Simulation summary

Calculations on a neutral C interstitial in ZrAgCu (P-6m2) (36-atom cell, from the pure elements) with HSE06 (remark: doubtful: it includes the strain energy of another functional's geometry) yield a defect formation energy of 1.54 eV.